DFT results

Q: What does PBE+U give for K2NiSn2O6 (C2221)?
A: The highest spin moment of any atom is 1.780 μB.

Task: estimate the r²SCAN+rVV10 result for rhombohedral VCr2AlO6 (R3, No. 146) (-2% biaxial strain parallel to (0001)) (remark: not the ground state).
Answer: highest spin moment of any atom 2.441 μB

Q: What does DFT (PBEsol) give for tetragonal LiMnNbO4 (P4_322, No. 95) (remark: not the ground state)?
A: The highest spin moment of any atom is 3.947 μB.

Q: What does DFT (PBE) give for rhombohedral MnCoSn2O6 (R3, No. 146) (-1.5% biaxial strain parallel to (0001)) (remark: not the ground state)?
A: The highest spin moment of any atom is 4.393 μB, the strain energy is 5.314 meV atom⁻¹ and the average in-plane stress (σ_xx + σ_yy)/2 (tensile > 0) is -4.529 GPa.